First-principles data

DFT-PBEsol run on Fe5Co3Pt8 (Pm, no. 6) finished: near-Fermi-level density of states (DOS, window half-width ≈ 0.4 eV) = 0.879 states/eV per atom, spin polarization P close to the Fermi level = -43.22 %, max. atomic spin moment m_s = 3.015 Bohr magnetons
DFT-HSE06 run on Rb2LiAlH6 (P-3m1, no. 164), neutral Al on the Li site (AlLi), cell size N_atoms = 60 finished: calculated largest spacing between adjacent energy levels near the Fermi level = 2.321 eV, calculated E_LUMO − E_HOMO = 0.750 eV
DFT-r2SCAN run on Ta2WCo9 (P-3m1, no. 164), (0001) surface plane, 12.4 Å thin film finished: work function = 5.05 eV
DFT (LDA) run on ordered In0.875Ga0.125Te0.375Se0.625 (P3m1, no. 156) finished: calculated E_LUMO − E_HOMO = 0.063 eV
DFT-HSE06 run on MgAu2O4 (C2/c, no. 15), neutral Au vacancy (VAu), vs. pure elements, 28 atoms/cell finished: ΔE_f = 3.45 eV
HSEsol run on ordered MoSe1.75S0.25 (R3m, no. 160), free-standing 2D crystal, 1-layer slab finished: calculated E_gap = 2.02 eV
TASK run on VTe2H (R3m) finished: calculated E_gap = 1.00 eV
rev-vdW-DF2 run on MgScRhPt (F-43m, no. 216), neutral Sc on the Rh site (ScRh), cell size N_atoms = 32 finished: near-Fermi-level density of states (DOS, window half-width ≈ 0.4 eV) = 0.431 states/eV per atom
rev-vdW-DF2 run on MoRh4 (I4/m, no. 87), (110) surface plane, 8.5 Å thin film finished: near-Fermi-level density of states (DOS, window half-width ≈ 0.2 eV) = 1.266 states/eV per atom
DFT-r2SCAN run on FeAl6Si2 (P-62m, no. 189), (10-10) surface plane, 11.5 Å thin film finished: near-Fermi-level density of states (DOS, window half-width ≈ 0.2 eV) = 0.246 states/eV per atom
r²SCAN+D3(BJ)-ATM+SOC run on ScHf3C2S2 (P3m1, no. 156) finished: near-Fermi-level density of states (DOS, window half-width ≈ 0.2 eV) = 0.310 states/eV per atom
HISS+SOC run on Ir2CuAl4 (R-3m, no. 166) finished: calculated E_gap = 0.00 eV
HISS run on Ni4Cu3Zn (I4/mmm, no. 139), (100) surface plane, 5.9 Å thin film (remark: doubtful) finished: near-Fermi-level density of states (DOS, window half-width ≈ 0.2 eV) = 0.245 states/eV per atom
DFT-HSE06 run on Cs2BaCd2O4 (C2/m, no. 12) finished: ΔE_f = -1.41 eV/atom
rev-vdW-DF2 run on Cr8Ru (I4/mmm, no. 139) finished: near-Fermi-level density of states (DOS, window half-width ≈ 0.4 eV) = 1.017 states/eV per atom
BEEF-vdW run on Nb2NiSi2 (C2/m, no. 12) finished: near-Fermi-level density of states (DOS, window half-width ≈ 0.4 eV) = 0.364 states/eV per atom
DFT (LDA) run on simple cubic Po, (311) surface plane, 6.0 Å thin film (remark: doubtful) finished: work function = 5.04 eV
DFT-HSE06 run on A15 Ta3Sn, Na atom occupying a Ta lattice site (NaTa), site fraction 1/24 finished: near-Fermi-level density of states (DOS, window half-width ≈ 0.4 eV) = 0.667 states/eV per atom
DFT (LDA) run on MgCd2Zn2S5 (Imm2), (100) surface, 7.9 Å film (remark: doubtful: it includes the strain energy of another functional's geometry) finished: γ_surf = 0.63 J m-2
HSEsol run on ordered In0.4Ga0.2Al0.4Sb (I-4m2, no. 119), (100) surface plane, 6.7 Å thin film finished: ionisation energy = 5.03 eV
DFT (LDA) run on Sn2O3 (R-3, no. 148) finished: median photon energy of the optical transitions = 5.697 eV
BEEF-vdW run on Y4Ag2ZnAl (R-3m), (10-10) surface, 4.4 Å film finished: work function = 3.36 eV
DFT-HSE06 run on PdAl2 (Fm-3m), Ca substituting for Pd, 7.69% Ca finished: near-Fermi-level density of states (DOS, window half-width ≈ 0.4 eV) = 0.288 states/eV per atom
r²SCAN+D4 run on GaAl3BAs5 (R3m), (11-20) surface, 7.8 Å film finished: E_vac − E_CBM = 4.17 eV